DFT results

Compound, Theory, Result
spinel Co3O4(110) on cubic InP(110), r2SCAN+rVV10 with HSE06 band edges, valence offset (film less substrate) -0.665 eV; conduction offset (film less substrate) 1.15 eV
orthorhombic Sb2Se3(100) on a tetragonal AgAlSe2(101) substrate, r2SCAN+rVV10, work of separation 0.264 J/m²; shortest distance across 2.49 Å; interface dipole -0.806 eV
tetragonal HfO2(001) on a half-Heusler VFeSb(100) substrate, r2SCAN+rVV10, work of separation 1.34 J/m²; shortest distance across 1.86 Å; interface dipole 0.491 eV
orthorhombic AlInN2(110) [wurtzite (10-10)] on tetragonal Ba2HfS4(110), r2SCAN+rVV10 with HSE06 band edges, valence offset (film less substrate) 0.0189 eV; conduction offset (film less substrate) 0.911 eV